Crystal; System; Functional; Remark; Shortest bond from adsorbate Cl to surface Hf [Å]; Shortest bond from adsorbate Ta to surface F [Å]; Largest change in Ta-Cl bond length on adsorption [Å]
TaCl₅/fluorinated m-HfO₂(1̄11) (18.3 F nm⁻²); molecular adsorbate, areal density 0.76 nm⁻²; r2SCAN+rVV10; "partly dissociated, with a bond stretched by over 18%; the surface is metastable, as it has a lower form; a bond of the surface opens"; 2.46; 2.07; 0.472